Computed values

With r2SCAN, we obtain for Zr₃NiIrCuAl₃ (space group P6̄) an energy of formation of -0.74 eV per atom.
With r2SCAN, we obtain for RbY₂Cu₃S₅ (space group Cmcm) an energy of formation of -1.45 eV per atom.
Calculations on La2Ru3 (space group Cmce) with r2SCAN yield an energy of formation of -0.18 eV per atom.
With r2SCAN, we obtain for VS (space group P6̄m2) an energy of formation of -1.01 eV per atom. Experimentally, VS (phase not stated) has a formation enthalpy of -188 kJ/mol (298 K).
Calculations on DyHg₂ (space group P6/mmm) with r2SCAN yield an energy of formation of -0.49 eV per atom.
Calculations on SrCa₂Ag₂ (space group P4/mbm) with r2SCAN yield an energy of formation of -0.22 eV per atom.
With r2SCAN, we obtain for Ca₂Pd₂Pt₆P (space group Amm2) an energy of formation of -0.74 eV per atom.
With r2SCAN, we obtain for Cd₇P₁₀ (space group Fdd2) an energy of formation of -0.17 eV per atom.
Calculations on PaCmO₄ (space group R3̄m) with r2SCAN yield an energy of formation of -3.88 eV per atom.
Calculations on TaVCr₄ (space group F4̄3m) with r2SCAN yield an energy of formation of 0.15 eV per atom.
With r2SCAN, we obtain for CaAlTaO₅ (space group P2₁/c) an energy of formation of -3.32 eV per atom.
With r2SCAN, we obtain for Mn₃PdP₂ (space group Pmc2₁) an energy of formation of -0.58 eV per atom.
With r2SCAN, we obtain for SrAcZn₂ (space group Fm3̄m) an energy of formation of -0.24 eV per atom.
With r2SCAN, we obtain for La₂YS₃ (space group P3̄m1) an energy of formation of -2.38 eV per atom.
With r2SCAN, we obtain for V₆FeNi (space group Pm3̄) an energy of formation of -0.13 eV per atom.
With r²SCAN+rVV10, we obtain for RbAgSb₂S₄ (space group C2/c) an energy of formation of -0.56 eV per atom.